Computed values

formula  space group  case  method  remark  surface formation energy [J/m²]  observed
L10 PdNi  #123  (110) surface plane, t_film = 3.8 Å  PET-OMat-S (machine-learned potential)  -  1.7  -
wurtzite cadmium sulphide  -  (10-10) surface plane, t_film = 14.5 Å  DFT (PBE)  -  0.3  -
rutile VO2  P42/mnm  (001) surface, 4.3 Å film  RPBE  doubtful: it includes the strain energy of another functional's geometry  1.2  -
ordered Hf0.5Zr0.5S2  #119  (100) surface plane, t_film = 10.1 Å  DFT (PBEsol)  doubtful: it includes the strain energy of another functional's geometry  0.4  -
NiPdSi2  #4  (100) surface plane, t_film = 4.5 Å  WC  doubtful: it includes the strain energy of another functional's geometry  1.2  -
InGaZnO4 (IGZO)  #160  (11-20) surface plane, t_film = 6.7 Å  SevenNet-0+D3(BJ) (machine-learned potential)  -  1.2  -
stishovite (SiO2)  P42/mnm  (100) surface, 16.9 Å film  MACE-MPA-0 (machine-learned potential)  -  1.0  SiO2 (amorphous): mean surface energy = 0.259 J/m² (296 K, surface enthalpy, dried precipitated silica gel, heat of solution calorimetry)
fluorite-type nickel disilicide  -  (110) surface plane, t_film = 7.7 Å  PET-OMat-S (machine-learned potential)  -  1.1  -
B2 NiMn  Pm-3m  (110) surface, 10.3 Å film  MACE-MPA-0 (machine-learned potential)  -  1.7  -
rock-salt PbSe  Fm-3m  (001) surface, 9.3 Å film  WC  -  0.3  -
AlCd  #166  (10-10) surface plane, t_film = 4.3 Å  PBE+D3  -  0.8  -
PtSeTe  #156  (11-20) surface plane, t_film = 5.9 Å  PET-OMat-S (machine-learned potential)  -  0.7  -